DFT results

Task: estimate the GGA-PBEsol result for orthorhombic YPdZn [Cmcm].
Answer: mean atomic volume 19 A^3/atom

Q: What does DFT-LDA give for monoclinic In2TiCl6 [C2/m] (remark: doubtful: it includes the strain energy of another functional's geometry)?
A: The enthalpy of formation is -1.4 eV atom⁻¹.

Q: What does GGA-PBEsol give for KICl2 [P63/mmc]?
A: The computed smallest direct gap is 2.070 eV.

Q: What does r²SCAN give for cubic LaZr3N4 [Pm-3m]?
A: The mean atomic volume is 14 A^3/atom.

Q: What does r²SCAN give for monoclinic NaAgGe2H6 [Pm]?
A: The harmonic mean of the directional hole effective masses is 0.975 m0.

Task: estimate the r²SCAN result for Bi2S3 [R-3c] (+0.8% uniaxial strain along [0001]).
Answer: elastic strain energy 0.151 meV/atom and axial stress under uniaxial loading (tensile positive) 0.215 GPa

Task: estimate the MACE-MPA-0 (machine-learned potential) result for Nb6RhNi [Pm-3].
Answer: bulk elastic modulus 196 GPa

Q: What does WC give for orthorhombic SiC (silicon carbide) [Imm2] (ε_biax = +1.6% in the (100) plane)?
A: The computed band gap is 0.4 eV.
As measured, unstrained SiC (4H, P63mc) has a band gap of 3.26 eV (300 K).